wurtzite GaN (P63mc, No. 186), Ga_N center, charge +1, spin 3/2, about C3v symmetry, nucleus: Ga with 3 N at 1.92 Å and 1 Ga at 2.33 Å, 2.33 Å from the atom with the most spin, mean of 3 alike by PBEsol on HSE06 geometries (remark: the isotropic part lacks core polarization) -> A_iso(⁶⁹Ga) 117 MHz, dipolar hyperfine coupling T(⁶⁹Ga) (A∥ = A_iso + 2T) 23.4 MHz